Computed values

formula	symmetry	theory	optical absorption edge at 1 μm⁻¹ (direct transitions only) [eV]	calculated onset energy in excess of the band gap E_g [eV]	optical absorption edge at 10 μm⁻¹ (direct transitions only) [eV]	optical absorption coefficient for vertical transitions at a wavelength of 589 nm [per μm]	ideal solar cell efficiency for a 0.5 μm thick absorber with direct absorption only [%]
Cs₃AuF₆	P4/mnc, tetragonal	r2SCAN shifted to the HSE06 gap	4.81	1.49	6.39	0.00	0.2
C8H19N2O2PS2	P-1	r2SCAN+rVV10 shifted to the HSE06 gap	5.00	0.07	5.07	0.00	0.0